Crystal & Symmetry & Theory & Theoretical least direct gap [eV] \\
\hline
Hf2NbO6 & P21/c & r²SCAN & 0.93 \\
Sc2NbO5 & P21/c & r²SCAN & 0.93 \\
Cs2MgFe(CN)6 & Fm-3m & r²SCAN & 4.78 \\
CoAl2TiO6 & R3 & r2SCAN+U & 3.05 \\
TiW2O6 & P-1 & r2SCAN+U & 1.00 \\
SbB2O2F5 & P1 & HSE & 6.90 \\
MnTiO4 & I41md & HSE & 2.39 \\
SrZnGa2S5 & Pna21 & r²SCAN & 3.00 \\